Computed values

* TaW, (010) film, about 9 Å thick ({110} on the underlying cubic axes), with Al for the outermost Ta: PBE average nearest-neighbor distance 2.693 Å, thickness excluding van der Waals radii 7.105 Å, substituent–host NN distance in the slab 2.807 Å